DFT results

compound	space group	system	method	remark	result
Ta2Si	No. 140	Si randomly substituted for Ta, mean over directions with stationary atoms, defect-to-lattice-site ratio 6.2:100, or 9% of the tantalum positions	PBEsol + Kubo-Greenwood	not checked against measurements; spin-orbit coupling, which is left out, would probably raise it	residual (zero-temperature) resistivity 117 μΩ cm; specific residual resistivity of the defects ρ_0/c 19 μΩ cm per % of sites
W	No. 229	Al randomly substituted for W, concentration of 12.0 per 100 host sites, no thermal vibrations, isotropic average	r²SCAN + Kubo-Greenwood on PBEsol geometries	not checked against measurements; spin-orbit coupling, which is left out, would probably raise it	residual (zero-temperature) resistivity 122 μΩ cm; specific residual resistivity of the defects ρ_0/c 10 μΩ cm per % of sites
Al3Sc	No. 221	O atoms dispersed at random in the lattice interstices, concentration of 2.9 per 100 host sites, no thermal vibrations, isotropic average	r²SCAN + Kubo-Greenwood on PBEsol geometries	not checked against measurements	residual (zero-temperature) resistivity 42.8 μΩ cm; specific residual resistivity of the defects ρ_0/c 15 μΩ cm per % of sites
amorphous Rh20Al80	-	melt-quenched, atoms at rest	LDA + Kubo-Greenwood on PBEsol geometries	the same calculation in r2SCAN missed its lab check on glasses; a learned potential made the glass	ρ(T → 0) 128 μΩ cm
CoSi2	No. 225	C randomly substituted for Si, mean over directions with stationary atoms, defect-to-lattice-site ratio 12.1:100, or 18% of the silicon positions	PBEsol + Kubo-Greenwood	not checked against measurements; the true value may be far higher, owing to localization; the lattice partly rebuilt itself on relaxing; not fully relaxed	residual (zero-temperature) resistivity 328 μΩ cm; specific residual resistivity of the defects ρ_0/c 27 μΩ cm per % of sites
CuAl	No. 12	Al randomly substituted for Cu, mean over directions with stationary atoms, defect-to-lattice-site ratio 6.0:100, or 12% of the copper positions	LDA + Kubo-Greenwood on PBEsol geometries	not checked against measurements; the extrapolation to zero broadening is over 20% unsure	residual (zero-temperature) resistivity 17.2 μΩ cm; specific residual resistivity of the defects ρ_0/c 2.9 μΩ cm per % of sites
Mo3Si	No. 223	vacancies created by randomly removing Si atoms, mean over directions with stationary atoms, defect-to-lattice-site ratio 12.0:100, or 48% of the silicon positions	r²SCAN + Kubo-Greenwood on PBEsol geometries	not checked against measurements	residual (zero-temperature) resistivity 88.8 μΩ cm; specific residual resistivity of the defects ρ_0/c 7.4 μΩ cm per % of sites
structurally amorphous Al3Hf	-	generated by the melt-quench method, ionic motion neglected	r²SCAN + Kubo-Greenwood on PBEsol geometries	this method missed its lab check on glasses; a learned potential made the glass	ρ(T → 0) 138 μΩ cm
TiSi2	No. 70	N atoms dispersed at random in the lattice interstices, concentration of 6.2 per 100 host sites, no thermal vibrations, isotropic average	r²SCAN + Kubo-Greenwood on PBEsol geometries	not checked against measurements	residual (zero-temperature) resistivity 97.0 μΩ cm; specific residual resistivity of the defects ρ_0/c 16 μΩ cm per % of sites
Ta2N	No. 164	H randomly substituted for N, mean over directions with stationary atoms, defect-to-lattice-site ratio 6.1:100, or 18% of the nitrogen positions	LDA + Kubo-Greenwood on PBEsol geometries	not checked against measurements	residual (zero-temperature) resistivity 78.6 μΩ cm; specific residual resistivity of the defects ρ_0/c 13 μΩ cm per % of sites
structurally amorphous W80P20	-	generated by the melt-quench method, ionic motion neglected	r²SCAN + Kubo-Greenwood on PBEsol geometries	this method missed its lab check on glasses; a learned potential made the glass	ρ(T → 0) 149 μΩ cm
WSi2	No. 139	antisite mixing between the sublattices, degree of long-range order η = 0.76, 1 for perfect order, 0 for a random alloy, no lattice vibrations, isotropic average	LDA + Kubo-Greenwood on PBEsol geometries	not checked against measurements; the true value may be far higher, owing to localization; the host has few or slow carriers, so it may be off severalfold; spin-orbit coupling, which is left out, would probably raise it	residual (zero-temperature) resistivity 297 μΩ cm